Computed values

ωB97X-D3(BJ) run on reactant-side complex (gas-phase ligand exchange, TaH3Cl2 + BH3 → TaH4Cl + BH2Cl), spin-zero state finished: B–Cl distance (bond formed in the reaction) = 3.48 angstrom, MBO of the B–Cl bond that forms in the reaction = 0.00